First-principles data

compound & space group & theory & result \\
\hline
rhombohedral NiPd$_{3}$Sb$_{8}$ & R-3, No. 148 & r2SCAN & nickel electric field gradient (V$_{zz}$) -2.22 ×10²¹ V/m²; quadrupole asymmetry parameter for nickel 0.00; size of the Ni NMR quadrupolar coupling C$_{Q}$ 8.69 MHz; highest ν$_{NQR}$(Ni) 4.34 MHz; palladium electric field gradient (V$_{zz}$) -2.44 ×10²¹ V/m²; quadrupole asymmetry parameter for palladium 0.34 \\
Ti2MoZn & P4/mmm & r2SCAN & ΔH$_{f}$ -0.21 eV/atom \\
Ba3Cu3Sc4O12 & I4/mcm & r2SCAN+U & scandium electric field gradient (V$_{zz}$) 0.95 ×10²¹ V/m²; quadrupole asymmetry parameter for scandium 0.69; size of the Sc NMR quadrupolar coupling C$_{Q}$ 5.04 MHz; highest ν$_{NQR}$(Sc) 1.03 MHz \\
tetragonal Fe$_{4}$S$_{5}$ & P4/n, No. 85 & HSE06 & calculated E$_{g}$ 2.33 eV \\
triclinic Ag$_{2}$ZnNiF$_{6}$ & P-1, No. 2 & r2SCAN+U & elastic stiffness constant C$_{11}$ 125 GPa; elastic stiffness constant C$_{12}$ 76.7 GPa; elastic stiffness constant C$_{13}$ 98.7 GPa; elastic stiffness constant C$_{22}$ 125 GPa; elastic stiffness constant C$_{23}$ 98.0 GPa; elastic stiffness constant C$_{33}$ 132 GPa \\
monoclinic V$_{2}$Ni$_{3}$Rh$_{4}$ & C2/m, No. 12 & r2SCAN & magnetization 0.14 T; spin polarization at the Fermi level -28 % \\
orthorhombic Y$_{2}$AgAl & Pmma, No. 51 & r2SCAN & reflectivity (450 nm) 49 %; reflectivity (550 nm) 53 %; reflectivity (633 nm) 54 %; reflectivity (650 nm) 54 % \\
CuNbO3 & R-3c & r2SCAN & electron effective mass for density of states calculations 1.9 m_0; effective conduction band density of states (300 K) 6.4e+19 cm^-3; energy separation to the next conduction band 0.88 eV; effective hole mass 3.3 m_0; hole density-of-states effective mass 11 m_0; effective density of states at the valence band edge at 300 K 9.3e+20 cm^-3 \\
Na2Mn(SO4)2 & C2/c & r2SCAN+U & size of the Mn NMR quadrupolar coupling C$_{Q}$ 31.6 MHz; highest ν$_{NQR}$(Mn) 9.47 MHz; sulfur electric field gradient (V$_{zz}$) -0.51 ×10²¹ V/m²; quadrupole asymmetry parameter for sulfur 0.28; size of the S NMR quadrupolar coupling C$_{Q}$ 0.849 MHz; highest ν$_{NQR}$(S) 0.430 MHz \\
orthorhombic Cu$_{3}$O$_{4}$ & Ibam, No. 72 & r2SCAN & volume 10.7 Å3/atom \\
Cu2InTe3 & Cc & r2SCAN+rVV10 & d$_{NN}$(Cu–Te) 2.54 Å; d$_{NN}$(In–Te) 2.79 Å \\
tetragonal Rb$_{2}$PbCuF$_{6}$ & I4/m, No. 87 & r2SCAN & effective mass of electrons 10.00 m_0 \\
tetragonal ScZr$_{12}$In$_{3}$ & P4/mmm, No. 123 & r2SCAN & ΔH$_{f}$ -0.20 eV/atom \\
tetragonal BaAu$_{2}$ZnGa & I-4m2, No. 119 & r2SCAN & Drude plasma frequency 4.62 eV; root mean square (RMS) electron velocity on the Fermi surface 6.56 ×10⁵ m/s; bulk resistivity × electron mean free path 16.3 ×10⁻¹⁶ Ω m²; lowest plasma frequency ω$_{p}$ 3.27 eV; ω$_{p}$,max 5.16 eV; electrical resistivity times electron mean free path (ρ·λ) for transport along the best axis 12.9 ×10⁻¹⁶ Ω m² \\
monoclinic TiPd$_{5}$Au$_{4}$ & C2/m, No. 12 & r2SCAN & d$_{NN}$(Ti–Pd) 2.71 Å; d$_{NN}$(Pd–Au) 2.75 Å \\
orthorhombic CaLaFeO$_{4}$ & C222$_{1}$, No. 20 & r2SCAN & average spin moment m$_{s}$ per Fe site including the moments it induces 4.74 Bohr magnetons \\